Calculated properties

When an IrO2(110)/Cs2ZrCl6(100) junction is calculated with r2SCAN+rVV10, the minimum interfacial distance is 2.39 angstrom and the interfacial dipole is 2.97 eV.
We ran DFT-r2SCAN on B in place of Al or Ga at the interface of Al0.25Ga0.75As on GaAs(001) (1.56×10¹⁴ per cm²) and found that its energy change on moving the impurity from the main interface site to the Ga site in the bulk of GaAs is 0.01 eV, its E(Ga site, 7th GaAs atomic layer) − E(main interface site) is 0.01 eV, its energy relative to the main interface site (Ga site, third atomic layer of GaAs) is 0.00 eV, its total energy with the impurity replacing Ga in the first atomic layer of GaAs minus that with it at the main interface site is 0.03 eV, its E(Ga site, 2nd Al0.25Ga0.75As atomic layer) − E(main interface site) is 0.04 eV and its E(Al site, 2nd Al0.25Ga0.75As atomic layer) − E(main interface site) is 0.00 eV.
When P4/mmm FePt(001) on Pnma MoO3(100) is calculated with r2SCAN+rVV10 with HSE06 band edges (remark: this method failed a lab check: a barrier's change between two metals on one substrate), the Ec − EF at the interface is 0.28 eV and the EF − Ev at the interface is 2.92 eV.
When C2/c Nb2O5(100) on P42/mnm MoO2(101) is calculated with r2SCAN+rVV10 (remark: it rests on a soft mode; this method missed its lab check), the film's through-thickness static dielectric constant κ is 39.5.
We ran r2SCAN+rVV10 on a 4H SiC(10-10)/ZnF2(110) junction and found that its separation work is 2.57 J/m², its minimum interfacial distance is 1.62 angstrom and its interfacial dipole is -0.74 eV.
We ran r2SCAN+rVV10 with HSE06 band edges on P-6m2 WN(10-10) on F-43m CdS(110) (remark: this method failed a lab check: a barrier's change between two metals on one substrate) and found that its Ec − EF at the interface is 0.34 eV and its EF − Ev at the interface is 1.77 eV.
When a MoP(10-10)/IrP3(110) junction is calculated with r2SCAN+rVV10 (remark: this method failed a lab check: work of separation), the separation work is 1.96 J/m².
We ran r2SCAN+rVV10 on I4/mmm WSi2(001) on P212121 KAs(001) and found that its minimum interfacial distance is 3.23 angstrom and its interfacial dipole is 2.60 eV.
We ran r2SCAN+rVV10 with HSE06 band edges on Cr(110) on a Sc2Si2O7(010) substrate (remark: this method failed a lab check: a barrier's change between two metals on one substrate) and found that its Ec − EF at the interface is 2.09 eV and its EF − Ev at the interface is 4.29 eV.
When ZnO(0001) with a HfGa3 overlayer is calculated with r2SCAN with HSE06 band edges (remark: this method failed its lab check), the Ec − EF at the interface is -1.23 eV and the EF − Ev at the interface is 3.73 eV.
When Fm-3m Ni(100) on Fm-3m CaO(100) is calculated with r2SCAN+rVV10, the minimum interfacial distance is 2.14 angstrom and the interfacial dipole is 3.12 eV.
When substitutional Se on the As site at the TiN(001)/In0.5Ga0.5As(001) interface (at a coverage of 1.44 × 10¹⁴ atoms cm⁻²) is calculated with DFT-r2SCAN (remark: an idealized interface; this method failed its lab check on Si and Ge), the energy change on moving the impurity from the main interface site to the As site in the bulk of In0.5Ga0.5As is 1.16 eV, the E(As site, 7th In0.5Ga0.5As atomic layer) − E(main interface site) is 1.05 eV, the energy relative to the main interface site (As site, third atomic layer of In0.5Ga0.5As) is 0.73 eV and the total energy with the impurity replacing As in the first atomic layer of In0.5Ga0.5As minus that with it at the main interface site is 0.00 eV.
We ran r2SCAN+rVV10 on a RuIn3(101)/Ca3BiN(110) junction and found that its separation work is 1.53 J/m², its minimum interfacial distance is 2.23 angstrom and its interfacial dipole is 2.57 eV.
When monolayer GaS on Al(111) is calculated with r2SCAN+rVV10, the unrelaxed work of separation W_sep is 0.293 J/m², the sheet-to-surface distance is 3.449 angstrom, the WF of the contact is 4.135 eV and the ΔE_vac on adding the sheet is 0.039 eV.
We ran r2SCAN+rVV10 on a NiSi2(111)/LuTaO4(010) junction (remark: this method failed a lab check: work of separation) and found that its separation work is 0.60 J/m².
When a film of Re(0001) on layered boron nitride-type BN(0001) is calculated with r2SCAN+rVV10, the separation between the metal and substrate slabs is 2.34 angstrom.
When GaN(000-1) with a ScCu2Ga overlayer is calculated with r2SCAN with HSE06 band edges (remark: this method failed its lab check), the Ec − EF at the interface is 0.44 eV and the EF − Ev at the interface is 2.71 eV.
When Si(110) with a LaSi overlayer, with Pd segregated at the interface is calculated with DFT-r2SCAN, the γ_int is 0.04 J/m².
We ran r2SCAN+rVV10 with HSE06 band edges on PtP2(100) on a CaZrO3(010) substrate and found that its valence band offset of PtP2 with respect to CaZrO3 is 3.05 eV and its conduction band offset of PtP2 with respect to CaZrO3 is -0.82 eV.
We ran r2SCAN+rVV10 with HSE06 band edges on SiO2(100) (I-42d) on a Zn2SnO4(010) [spinel (110)] substrate and found that its valence band offset of SiO2 with respect to Zn2SnO4 is -1.06 eV and its conduction band offset of SiO2 with respect to Zn2SnO4 is 3.95 eV.
When a crystalline Cu3Nb/Al2O3 gate stack, interfacial oxygen 2 nm⁻² is calculated with r2SCAN with HSE06 band edges (remark: a learned potential made the glass; doubtful), the EF − Ev at the interface is 3.871 eV.
We ran r2SCAN+rVV10 on a film of Al3Sc(111) on layered boron nitride-type BN(0001) (remark: this method failed its lab check) and found that its ideal work of separation (W_sep) is 0.33 J/m², its work of adhesion (capped at twice the metal surface energy) is 0.33 J/m² and its wetting angle θ is 142 °.
When TbMg(110) on a V2O5(001) substrate is calculated with r2SCAN+rVV10 with HSE06 band edges (remark: this method failed a lab check: a barrier's change between two metals on one substrate; 4f levels left out), the Ec − EF at the interface is 0.24 eV and the EF − Ev at the interface is 2.60 eV.
We ran HSE06+SOC on In0.8125Al0.1875As/AlAs0.5625Sb0.4375 on a (001) InP substrate and found that its conduction band offset of AlAs0.5625Sb0.4375 with respect to In0.8125Al0.1875As is 0.752 eV, its valence band offset of In0.8125Al0.1875As with respect to AlAs0.5625Sb0.4375 is 0.049 eV, its theoretical bandgap of In0.8125Al0.1875As is 0.751 eV and its theoretical bandgap of AlAs0.5625Sb0.4375 is 1.553 eV.
We ran r2SCAN+rVV10 on P63/mmc La(0001) on Pnnm CrB4(001) and found that its separation work is 3.43 J/m², its minimum interfacial distance is 2.53 angstrom and its contact potential difference is -1.42 eV.
When a Ni(100)/TiO2(112) (I4_1/amd) junction is calculated with r2SCAN+rVV10 (remark: this method failed a lab check: work of separation), the separation work is 1.57 J/m².
When a film of CuZn(110) on Si2N2O(110) is calculated with r2SCAN+rVV10 with HSE06 band edges, the Ec − EF at the interface is 4.16 eV.
When Co(0001) on La2SiO5(100) (X1 oxyorthosilicate structure) is calculated with r2SCAN+rVV10 with HSE06 band edges, the Ec − EF at the interface is 2.57 eV.
We ran r2SCAN+rVV10 on AgInSe2(110) on a CuGaTe2(110) substrate (remark: not checked against measurements) and found that its valence band offset of AgInSe2 with respect to CuGaTe2 is -0.79 eV and its conduction band offset of AgInSe2 with respect to CuGaTe2 is -1.06 eV.
When Si0.09375Ge0.90625/Hg0.5Zn0.5S0.75Se0.25 on Ge(110) is calculated with HSE06+SOC, the valence band offset of Si0.09375Ge0.90625 with respect to Hg0.5Zn0.5S0.75Se0.25 is 1.294 eV, the theoretical bandgap of Si0.09375Ge0.90625 is 0.749 eV and the theoretical bandgap of Hg0.5Zn0.5S0.75Se0.25 is 1.360 eV.
When SrF2(111) on a RuGa2(001) substrate is calculated with r2SCAN+rVV10 with HSE06 band edges, the valence band offset of SrF2 with respect to RuGa2 is -6.13 eV and the conduction band offset of SrF2 with respect to RuGa2 is 2.36 eV.
We ran r2SCAN+rVV10 with HSE06 band edges on InAs(111)A on an Ag2BaS2(0001) substrate and found that its valence band offset of InAs with respect to Ag2BaS2 is 0.90 eV and its conduction band offset of InAs with respect to Ag2BaS2 is -0.79 eV.